Computed values

ilmenite-type cobalt titanate (0001), 13.8 Å thick film by DFT-r2SCAN (remark: doubtful: it includes the strain energy of another functional's geometry) → specific surface energy 1.24 J m⁻²
mu-phase Ta<sub>6</sub>Ni<sub>7</sub> by EAM (force field) → G<sub>H</sub> 51.98 GPa, E<sub>VRH</sub> 140.9 GPa, stiffness matrix element C11 249.7 GPa, stiffness matrix element C12 132.0 GPa, stiffness matrix element C13 104.5 GPa, stiffness matrix element C33 284.0 GPa